Calculated properties

| Compound | Case | Method | Quadrupole coupling eQVzz/h of ²⁷Al [MHz] | Net spin on the atom (in its Voronoi cell) [electrons] |
|---|---|---|---|---|
| wurtzite AlN | $\mathrm{Hf_{Al}}$–$\mathrm{S_{N}}$ center, charge +1, spin 1/2, about Cs symmetry, nucleus: Al with 4 N at 1.86 to 1.96 Å, 2.83 Å from the atom with the most spin | r2SCAN on HSE06 geometries | -5.32 | 0.016 |